Computed values

[PBEsol] SrP4 (P2_1/c, no. 14): lowest ω_opt(Γ) (< 0 if imaginary) = 30.78 1/cm
[r2SCAN] Na2LiTaS4 (P-42m), +1% uniaxial strain along [100]: lowest ω_opt(Γ) (< 0 if imaginary) = 44.63 1/cm
[HSE06] Ca2SrWO6 (C2/m, no. 12): lowest ω_opt(Γ) (< 0 if imaginary) = 37.16 1/cm
[PET-MAD-S 1.6 (machine-learned potential)] AlInPBi (Pmm2, no. 25): lowest ω_opt(Γ) (< 0 if imaginary) = 55.12 1/cm